First-principles data

formula & space group & method & remark & ε$_{s}$ & observed \\
\hline
CuPdO$_{2}$ & No. 53 & r2SCAN and HSE06 & - & 9.0 & - \\
scheelite-type BaWO4 & I41/a & r2SCAN & - & 8.7 & static permittivity 8 (ceramic, microwave frequency) \\
Mg(NO$_{3}$)$_{2}$·2H$_{2}$O & No. 14 & r2SCAN and r2SCAN+rVV10 & - & 4.9 & - \\
CoP2 & P21/c & r2SCAN & - & 29.5 & - \\
InGaVF$_{6}$ & No. 149 & r2SCAN+U and HSE06 & - & 10.9 & - \\
Tl$_{2}$BeF$_{4}$ & No. 62 & r2SCAN & - & 23.6 & - \\
SrIrF6 & Fm-3m & r2SCAN and HSE06 & has imaginary modes & 3.9 & - \\
BaErCuSe$_{3}$ & No. 63 & r2SCAN and r2SCAN+rVV10 & - & 14.3 & - \\
La3ZnAlS7 & P63 & r2SCAN & - & 15.4 & - \\
SrNiO$_{3}$ & No. 186 & r2SCAN+U & - & 19.8 & - \\
Ba$_{2}$Cu(BO$_{3}$)$_{2}$ & No. 12 & r2SCAN and HSE06 & - & 9.0 & - \\
MnPtHfO$_{6}$ & No. 102 & r2SCAN+U and HSE06 & - & 16.8 & - \\